Calculated properties

1. CoAsTe (#31): DFT (r2SCAN) CIE 1976 lightness 78, colour parameter a* 0.00, b* (CIELAB color) -1, chroma C* 1
2. Sr2Pt4AgGe3 (P-4m2): DFT (r2SCAN) CIE 1976 lightness 77, colour parameter a* 2, b* (CIELAB color) 9, chroma C* 9
3. Hf2ZrCo (Pnma): DFT (r2SCAN) CIE 1976 lightness 79, colour parameter a* 0.00, b* (CIELAB color) 1, chroma C* 1
4. Sr2NiPtAl4 (Amm2): DFT (r2SCAN) CIE 1976 lightness 73, colour parameter a* 6, b* (CIELAB color) 5, chroma C* 7